Q: What does PBE0-D3(BJ)//ωB97X-D3(BJ) give for the CHBr⁻ + Br dissociation channel of electron attachment to an isolated CHBr2 molecule (remark: not checked against measurements)?
A: The thermochemical onset at 0 K is 1.69 eV.

Task: estimate the PBE0-D3(BJ)//ωB97X-D3(BJ) result for the reaction VO2F(g) + e⁻ → VO2(g) + F⁻(g) (remark: not checked against measurements).
Answer: thermochemical onset at 0 K 2.27 eV